* amorphous InGaZnO4 film surface with an areal OH density of 6.9/nm², reaction O-H* + Ru(EtCp)2 → O-Ru(EtCp)* + EtCpH (Ru(EtCp)2 = bis(ethylcyclopentadienyl)ruthenium), 1.16 nm² cell, gas at 10 Pa: transition-state theory on rev-vdW-DF2//r2SCAN+rVV10 (remark: this method missed its lab check on sticking probabilities; crowded by its periodic images; one patch of a glass that a learned potential made; the slab has a lower form) base-10 logarithm of the per-site net rate in s⁻¹ at 150 °C, assuming no competing reactions -16.2, base-10 logarithm of the per-site net rate in s⁻¹ at 250 °C, assuming no competing reactions -12.3, base-10 logarithm of the per-site net rate in s⁻¹ at 350 °C, assuming no competing reactions -9.6, base-10 logarithm of the per-site net rate in s⁻¹ at 450 °C, assuming no competing reactions -7.7
* a-Si3N4 with 4.3 NH2/nm² and 4.3 NH/nm², reaction N-H* + HfCl4 → N-HfCl3* + HCl, 1.16 nm² cell, gas at 10 Pa: transition-state theory on optB88-vdW//r2SCAN+rVV10 (remark: r2SCAN+rVV10 missed its lab check on sticking probabilities; its edge-sharing tetrahedra may be unusually reactive; one patch of a glass that a learned potential made; the slab has a lower form) base-10 logarithm of the per-site net rate in s⁻¹ at 150 °C, assuming no competing reactions 2.3, base-10 logarithm of the per-site net rate in s⁻¹ at 250 °C, assuming no competing reactions 4.0, base-10 logarithm of the per-site net rate in s⁻¹ at 350 °C, assuming no competing reactions 4.1, base-10 logarithm of the per-site net rate in s⁻¹ at 450 °C, assuming no competing reactions 4.0
* w-CoO(0001) with a bridging OH density of 5.7 × 10¹⁴ cm⁻² (Co native oxide model), reaction [C2H3O2]* + HfCl4 → Cl* + [C2H3O2]HfCl3* at a full inhibitor layer of acetic acid (bound by AcOH + OH* → C2H3O2* + H2O; 5.7 per nm²), less one molecule per cell,, 1.40 nm² cell, gas at 10 Pa: transition-state theory on optB88-vdW//r2SCAN+rVV10 (remark: not checked against measurements; from a constrained structure, not a true saddle; other bonds change too; the constraint may raise the top; the product can fall back, so it assumes a further step that takes 1 s; this method nearly closes the oxide's gap; with estimated vibrations) base-10 logarithm of the per-site net rate in s⁻¹ at 150 °C, assuming no competing reactions -10.3, base-10 logarithm of the per-site net rate in s⁻¹ at 250 °C, assuming no competing reactions -5.9, base-10 logarithm of the per-site net rate in s⁻¹ at 350 °C, assuming no competing reactions -3.6
* bare Co(0001) surface, reaction Mo(MeCp)(CO)2(NO) → Mo(MeCp)(CO)(NO)* + CO* (Mo(MeCp)(CO)2(NO) = dicarbonyl(methylcyclopentadienyl)(nitrosyl)molybdenum), 0.84 nm² cell, gas at 10 Pa: transition-state theory on optB88-vdW//r2SCAN+rVV10 (remark: r2SCAN+rVV10 missed its lab check on sticking probabilities; a higher saddle may lie on the way; the product can fall back, so it assumes a further step that takes 1 s) base-10 logarithm of the per-site net rate in s⁻¹ at 150 °C, assuming no competing reactions 3.5, base-10 logarithm of the per-site net rate in s⁻¹ at 250 °C, assuming no competing reactions 3.0, base-10 logarithm of the per-site net rate in s⁻¹ at 350 °C, assuming no competing reactions 2.7, base-10 logarithm of the per-site net rate in s⁻¹ at 450 °C, assuming no competing reactions 2.4
* amorphous SiO2 film surface with an areal OH density of 4.1/nm², reaction O-H* + Ru(C6H6)(chd) → O-Ru(chd)(C6H6·H)* (Ru(C6H6)(chd) = (benzene)(1,3-cyclohexadiene)ruthenium), 1.45 nm² cell, gas at 10 Pa: transition-state theory on optB88-vdW//r2SCAN+rVV10 (remark: r2SCAN+rVV10 missed its lab check on sticking probabilities; a lower path may exist; one patch of a glass that a learned potential made; the product can fall back, so it assumes a further step that takes 1 s; the slab has a lower form; with estimated vibrations) base-10 logarithm of the per-site net rate in s⁻¹ at 150 °C, assuming no competing reactions -11.7, base-10 logarithm of the per-site net rate in s⁻¹ at 250 °C, assuming no competing reactions -12.1, base-10 logarithm of the per-site net rate in s⁻¹ at 350 °C, assuming no competing reactions -12.6, base-10 logarithm of the per-site net rate in s⁻¹ at 450 °C, assuming no competing reactions -12.9
* bare W(110) surface, reaction Hf(OiPr)4 → Hf(OiPr)3* + OiPr* (Hf(OiPr)4 = tetraisopropoxohafnium) at a full inhibitor layer of (dimethylamino)trimethylsilane (bound by SiMe3(NMe2) → SiC5H14N* + ½ H2; 2.0 per nm²), 1.48 nm² cell, gas at 10 Pa: transition-state theory on rev-vdW-DF2//r2SCAN+rVV10 (remark: not checked against measurements; a product has no bond to the surface, and might desorb; the inhibitors move aside, over an unknown barrier; the product can fall back, so it assumes a further step that takes 1 s; with estimated vibrations) base-10 logarithm of the per-site net rate in s⁻¹ at 150 °C, assuming no competing reactions -34.4, base-10 logarithm of the per-site net rate in s⁻¹ at 250 °C, assuming no competing reactions -31.0, base-10 logarithm of the per-site net rate in s⁻¹ at 350 °C, assuming no competing reactions -29.0
* amorphous Al2O3 film surface with an areal OH density of 7.2/nm², reaction benzotriazole → C6H4N3* + H* (by N-H scission), 1.11 nm² cell, gas at 10 Pa: transition-state theory on optB88-vdW//r2SCAN+rVV10 (remark: r2SCAN+rVV10 missed its lab check on sticking probabilities; a higher saddle may lie on the way; includes a surface proton's move; one patch of a glass that a learned potential made; other bonds change too; the product can fall back, so it assumes a further step that takes 1 s; the slab has a lower form; with estimated vibrations) base-10 logarithm of the per-site net rate in s⁻¹ at 150 °C, assuming no competing reactions -6.9, base-10 logarithm of the per-site net rate in s⁻¹ at 250 °C, assuming no competing reactions -6.2, base-10 logarithm of the per-site net rate in s⁻¹ at 350 °C, assuming no competing reactions -7.5, base-10 logarithm of the per-site net rate in s⁻¹ at 450 °C, assuming no competing reactions -8.5
* amorphous Ta2O5 film surface with an areal OH density of 4.7/nm², reaction O-H* + MoO2Cl2 → O-MoOCl2(OH)*, 1.27 nm² cell, gas at 10 Pa: transition-state theory on rev-vdW-DF2//r2SCAN+rVV10 (remark: this method missed its lab check on sticking probabilities; a lower path may exist; a proton moves first, over the path's highest saddle; includes a surface proton's move; one patch of a glass that a learned potential made; other bonds change too; the product can fall back, so it assumes a further step that takes 1 s; the slab has a lower form) base-10 logarithm of the per-site net rate in s⁻¹ at 150 °C, assuming no competing reactions 1.5, base-10 logarithm of the per-site net rate in s⁻¹ at 250 °C, assuming no competing reactions 0.8, base-10 logarithm of the per-site net rate in s⁻¹ at 350 °C, assuming no competing reactions -1.4, base-10 logarithm of the per-site net rate in s⁻¹ at 450 °C, assuming no competing reactions -3.1